hybrid DFT (HSE06) run on AlB2-type ScB2, Ga on the Sc site, x_Ga = 5.56% finished: density of states within about 0.4 eV of the Fermi energy = 0.209 states/eV per atom
r2SCAN+SOC run on tetragonal TaRu2Pt (space group P4/mmm, tetragonal), neutral Pt vacancy, supercell size: 32 atoms finished: density of states within about 0.4 eV of the Fermi energy = 0.757 states/eV per atom
HSEsol run on trigonal Sc3GaCN (space group P-3m1, trigonal), Cd on the Ga site, on 1 of 6 sublattice sites finished: density of states within about 0.4 eV of the Fermi energy = 0.404 states/eV per atom
r2SCAN+D3(BJ) run on trigonal Pt4SSe7 (space group P3m1, trigonal), neutral Se vacancy (site 4 of 7), supercell size: 36 atoms finished: density of states within about 0.4 eV of the Fermi energy = 0.217 states/eV per atom
DFT (r2SCAN) run on triclinic SrCaRu2Pb4O12 (space group P-1, triclinic) finished: density of states within about 0.4 eV of the Fermi energy = 0.211 states/eV per atom, electron spin polarization in an energy window around E_F = 72.54 %, largest atomic spin magnetic moment = 1.627 μB, mixing energy relative to SrRuPb2O6 and CaRuPb2O6 in the P21/c structure = 7.191 meV/atom
HSEsol run on rhombohedral Sc4PtCu2Al (space group R-3m, rhombohedral), Ni on the Cu site, on 1 of 8 sublattice sites finished: density of states within about 0.4 eV of the Fermi energy = 0.491 states/eV per atom
DFT (PBEsol) run on AgCu6 (space group I4/mmm), Au substituting for Ag, 1 in 5 finished: density of states within about 0.4 eV of the Fermi energy = 0.293 states/eV per atom
HSE12 run on VRhSb (space group F-43m) finished: density of states within about 0.4 eV of the Fermi energy = 0.491 states/eV per atom, electron spin polarization in an energy window around E_F = 14.51 %, largest atomic spin magnetic moment = 1.933 μB
BLYP run on Ti3NbRu4 (space group P4/mmm) finished: density of states within about 0.4 eV of the Fermi energy = 0.678 states/eV per atom
DFT-LDA run on hexagonal Ti2IrAl3 (space group P6_3/mmc, hexagonal), neutral Ti vacancy, supercell size: 36 atoms finished: density of states within about 0.4 eV of the Fermi energy = 0.970 states/eV per atom, total magnetization of the cell = 0.004 μB, largest atomic spin magnetic moment = 0.001 μB
DFT (PBEsol) run on tetragonal Ca3MgAg2 (space group P4/mmm, tetragonal) finished: density of states within about 0.4 eV of the Fermi energy = 0.734 states/eV per atom
DFT (PBEsol) run on rhombohedral ReAgF6 (space group R-3, rhombohedral), Fe on the Re site, on 1 of 4 sublattice sites finished: density of states within about 0.4 eV of the Fermi energy = 0.421 states/eV per atom, electron spin polarization in an energy window around E_F = 97.74 %, total magnetization of the cell = 9 μB